{"compound": "trigonal NbMo₃Fe₈", "space_group": "No. 156", "system": "Ni incorporated on the Fe sublattice (site 4 of 4), substitution level 1/24", "method": "r²SCAN", "density of electronic states g(E) within roughly 0.4 eV on either side of the Fermi level [states/eV per atom]": 0.806, "spin polarization near the Fermi level [%]": -1.35, "cell spin magnetic moment [μB]": 61.69, "largest local magnetic moment (spin contribution) [μB]": 2.795}
{"compound": "cubic V₆IrGa", "space_group": "No. 200", "method": "HSE", "density of electronic states g(E) within roughly 0.4 eV on either side of the Fermi level [states/eV per atom]": 0.632}
{"compound": "trigonal Si₃C₂Sn", "space_group": "No. 156", "system": "P incorporated on the C sublattice (site 2 of 4), substitution level 1/12", "method": "r²SCAN", "density of electronic states g(E) within roughly 0.4 eV on either side of the Fermi level [states/eV per atom]": 0.091}
{"compound": "rhombohedral Ni", "space_group": "No. 166", "system": "neutral Ni interstitial, periodic cell with 27 atoms", "method": "GGA-PBEsol", "remark": "doubtful: it relaxed to a cell whose proportions differ from the given one's by over 8%", "density of electronic states g(E) within roughly 0.4 eV on either side of the Fermi level [states/eV per atom]": 1.553, "spin polarization near the Fermi level [%]": -62.63, "cell spin magnetic moment [μB]": 16.99, "largest local magnetic moment (spin contribution) [μB]": 0.699}
{"compound": "HfAuAl", "space_group": "P63/mmc", "system": "neutral Au interstitial, 36-atom cell", "method": "BEEF-vdW", "density of electronic states g(E) within roughly 0.4 eV on either side of the Fermi level [states/eV per atom]": 0.583}
{"compound": "monoclinic Y₂IrSi", "space_group": "No. 5", "system": "Pt incorporated on the Ir sublattice, substitution level 1/7", "method": "GGA-PBEsol", "density of electronic states g(E) within roughly 0.4 eV on either side of the Fermi level [states/eV per atom]": 0.729}
{"compound": "tetragonal Fe₇Co₅Pd₂", "space_group": "No. 123", "method": "GGA-PBEsol", "density of electronic states g(E) within roughly 0.4 eV on either side of the Fermi level [states/eV per atom]": 0.833, "spin polarization near the Fermi level [%]": -60.59, "G_Hill [GPa]": 89.07, "isotropic Young's modulus in the Voigt–Reuss–Hill (VRH) scheme [GPa]": 233.8, "elastic stiffness constant C11 [GPa]": 299.1, "elastic stiffness constant C12 [GPa]": 133.4}
{"compound": "rhombohedral Hf₃Zr₃TiN₈", "space_group": "No. 166", "system": "neutral C interstitial, periodic cell with 60 atoms", "method": "GGA-PBEsol", "density of electronic states g(E) within roughly 0.4 eV on either side of the Fermi level [states/eV per atom]": 0.210}